{"formula": "NaSrInF6", "sg": "No. 149", "case": "under 7.5 GPa pressure", "xc": "optB88-vdW", "calculated band-gap energy [eV]": 5.50}